formula; symmetry; case; theory; E(ε) − E(0) [meV per atom]; mean in-plane stress (negative in compression) [GPa]
MgBeGe2P4; I-4; -1.2% biaxial strain in the (001) plane; DFT (LDA); 2.173; -1.516